{"compound": "orthorhombic La3SnSb2", "space_group": "Immm", "method": "SOGGA", "DOS near E_F (about ±0.4 eV) [states/eV per atom]": 0.609}
{"compound": "Ti2AlC MAX phase", "space_group": "P63/mmc", "method": "HISS", "DOS near E_F (about ±0.4 eV) [states/eV per atom]": 0.242}
{"compound": "HfTi3C2N2", "space_group": "P4mm", "system": "Mn substituting for Ti (site 1 of 3), 1 in 12", "method": "TASK", "DOS near E_F (about ±0.4 eV) [states/eV per atom]": 0.243, "spin polarization around the Fermi energy [%]": -1.38, "cell spin magnetic moment [μ_B]": 4.16, "largest local magnetic moment (spin contribution) [μ_B]": 4.279}
{"compound": "hexagonal Ti2Cr2AlC3", "space_group": "P6_3/mmc", "method": "LAK", "DOS near E_F (about ±0.4 eV) [states/eV per atom]": 0.324, "spin polarization around the Fermi energy [%]": 33.49, "largest local magnetic moment (spin contribution) [μ_B]": 2.325}
{"compound": "Na9Li6Mg", "space_group": "R3m", "system": "close pair", "method": "DFT (LDA)", "DOS near E_F (about ±0.4 eV) [states/eV per atom]": 0.475}
{"compound": "cubic Ti6Ir7Al16", "space_group": "Fm-3m", "system": "Ir-site Fe (Fe_Ir) (site 2 of 2), 1 out of 7", "method": "HISS", "DOS near E_F (about ±0.4 eV) [states/eV per atom]": 0.226, "spin polarization around the Fermi energy [%]": -8.06, "cell spin magnetic moment [μ_B]": 1.819, "largest local magnetic moment (spin contribution) [μ_B]": 2.498}
{"compound": "orthorhombic Sc5SbBi4", "space_group": "Immm", "system": "neutral Bi-site vacancy (V_Bi) (site 1 of 2), 30-site supercell", "method": "r2SCAN+SOC", "DOS near E_F (about ±0.4 eV) [states/eV per atom]": 0.316}
{"compound": "monoclinic Sn5Ge7", "space_group": "Cm", "system": "Sn-site Sb (Sb_Sn) (site 2 of 5), 1 out of 10", "method": "HISS", "DOS near E_F (about ±0.4 eV) [states/eV per atom]": 0.169}
{"compound": "MgCu6Si2", "space_group": "P4/mmm", "system": "neutral Mg vacancy, 36-atom cell", "method": "DFT-PBEsol", "DOS near E_F (about ±0.4 eV) [states/eV per atom]": 0.314}
{"compound": "orthorhombic Sr2Au4Zn3Ga", "space_group": "C222", "system": "Zn-site Al (Al_Zn) (4-fold site), 1 out of 9", "method": "DFT-r2SCAN", "DOS near E_F (about ±0.4 eV) [states/eV per atom]": 0.404}
{"compound": "rock-salt InAs", "space_group": "Fm-3m", "method": "HSE12s", "DOS near E_F (about ±0.4 eV) [states/eV per atom]": 0.493}
{"compound": "monoclinic CrWN2", "space_group": "Cm", "system": "Cr-site vanadium, 1 out of 8", "method": "DFT-PBEsol", "DOS near E_F (about ±0.4 eV) [states/eV per atom]": 0.474, "spin polarization around the Fermi energy [%]": 1.15, "cell spin magnetic moment [μ_B]": 1.29, "largest local magnetic moment (spin contribution) [μ_B]": 2.191}